Simulation summary

When Ba₂AgLiTe₂F₂ [P4̄m2] (+6.75% [001]/[100] shear strain) is calculated with GGA-PBEsol, the calculated E_gap is 1.98 eV.
When CrAg2 [I4/mmm] is calculated with WC, the net magnetic moment μ is 0.00 μ_B/atom.
We ran HSE on Sc₂FeCo₃ [R3̄m] and found that its DOS within ~0.2 eV of E_F is 0.339 states/eV per atom, its electron spin polarization in an energy window around E_F is -32.23 % and its max. atomic spin moment m_s is 2.852 Bohr magnetons.
When Al₄NP₂Sb [P1] is calculated with AM05 (remark: doubtful: it includes the strain energy of another functional's geometry), the ΔE_f is -0.35 eV atom⁻¹.
When Li6PO5I [F-43m] is calculated with r²SCAN, the strong-absorption edge at α = 10 × 10⁴ cm⁻¹ is 6.807 eV, the R at 589 nm is 7.758 %, the index of refraction at 589 nm is 1.772, the imaginary part of the refractive index at 589 nm is 0.000, the index of refraction at 193 nm is 2.325 and the imaginary part of the refractive index at 193 nm is 0.056.
When PdNi2Cu2In [P3m1] is calculated with r²SCAN, the calculated E_gap is 0.00 eV.
We ran SevenNet-l3i5 (machine-learned potential) on CeAu₆Si₂ [P4/mmm] and found that its atomic volume is 18.7 A^3/atom.
When Cs₃SeO₄F [I4/mcm] is calculated with SevenNet-0 (machine-learned potential), the bulk modulus B is 20 GPa.
We ran LDA (VWN) on HfZrTiS₃Se₃ [Cm] (remark: doubtful: the gap is so narrow that the bands may be crossed or inverted) and found that its calculated E_gap is 0.08 eV.
We ran PET-OMAD-S (machine-learned potential) on Li₃AgH₄Se₄ [P2] (remark: doubtful: it relaxed to a cell whose proportions differ from the given one's by over 8%) and found that its lowest ω_opt(Γ) (< 0 if imaginary) is 39.98 cm-1.
We ran LDA on VWS3Se [P3m1] (at 4 GPa) and found that its net magnetic moment μ is 0.04 μ_B/atom.
We ran HSE on W₄Ru₅Ag [C2/m] (fixed Nb₄Ru₅Ag cell) and found that its DOS within ~0.2 eV of E_F is 0.473 states/eV per atom.
We ran HSE on Ta6CrOsRu4 [Immm] (at 1.5 GPa) and found that its DOS within ~0.4 eV of E_F is 0.626 states/eV per atom.
We ran LDA on SnSi2C2 [R3m] and found that its DOS within ~0.2 eV of E_F is 0.139 states/eV per atom.
We ran rev-vdW-DF2 on Ga₃B₄N₄P₃ [R3m] (at 1.5 gigapascals) and found that its DOS within ~0.4 eV of E_F is 0.098 states/eV per atom.
When LiGe₂As₃ [Imm2] is calculated with HSE, the atomic volume is 23.0 A^3/atom.
We ran optB88-vdW on Ga₃Al₃Sb₂PAs₃ [Cm] (uniaxial strain ε = -1.5% along [100]) and found that its CBM effective mass is 0.21 m0.
When Hf₄Cu₃ [I4/mmm] is calculated with GGA-PBEsol, the DOS within ~0.2 eV of E_F is 0.577 states/eV per atom.
When ScZr₂In₃ [Cmmm] ((010) biaxial strain, ε = -3.6%) is calculated with r²SCAN, the DOS within ~0.2 eV of E_F is 0.737 states/eV per atom, the total energy per atom referenced to zero strain is 30.35 meV/atom and the average in-plane stress (σ_xx + σ_yy)/2 (tensile > 0) is -6.352 GPa.
When Mg₄TiSnO₈ [P1̄] is calculated with MACE-MPA-0 (machine-learned potential), the bulk modulus B is 132 GPa.
When Th₄N₂Bi₂SO [C222] ((100) biaxial strain, ε = +1.5%) is calculated with HSE, the calculated lowest direct band-gap energy E_dir is 0.573 eV, the total energy per atom referenced to zero strain is 5.227 meV/atom and the average in-plane stress (σ_xx + σ_yy)/2 (tensile > 0) is 2.435 GPa.
We ran r²SCAN on HfRuGe [P-62m] and found that its atomic volume is 16.2 A^3/atom.
When Al₃B₂As₄Sb [Cm] is calculated with BEEF-vdW, the CBM effective mass is 0.34 m0.
When MgHg2ZnTe4 [R3m] (R3m order with 30% unlike pairs) is calculated with HSE, the D_calc is 6.235 g/cm^3, the average nearest-neighbor distance ⟨d_NN⟩ is 2.760 Å, the cell parameter a is 4.554 Å and the cell length c is 89.08 Å.
We ran r²SCAN on TaMnCo₆ [P4/mmm] (fixed TaMnRh₆ cell) and found that its net magnetic moment μ is 1.64 μ_B/atom.
We ran GGA-PBEsol on Sc3Hf2N4 [R-3m] (remark: without LO-TO splitting) and found that its top zone-centre optical mode is 582 cm-1.
When GeSb₄STe₆ [P3̄m1] is calculated with SCAN+rVV10, the atomic volume is 30.1 A^3/atom.
We ran PET-OMat-S (machine-learned potential) on Y₂Ni₆AlTl₃ [C2/m] ((100) biaxial strain, ε = +3%) and found that its atomic volume is 17.8 A^3/atom.
When TiPt₂Se₃Te₃ [P3m1] is calculated with OFR2 (remark: doubtful: it includes the strain energy of another functional's geometry), the ΔE_f is -0.54 eV atom⁻¹.
When CrFeSe₂F₂ [Pm] is calculated with r2SCAN-L, the net magnetic moment μ is 0.99 μ_B/atom.
When La3NbO7 [Pnma] (+2.4% biaxial strain in the (100) plane) is calculated with r²SCAN, the calculated E_gap is 3.51 eV. When unstrained La3NbO7 (phase not stated) is measured, the band gap is 3.9 eV (powder).
We ran r2SCAN+SOC on SnPo [F4̄3m] and found that its atomic volume is 48.8 A^3/atom.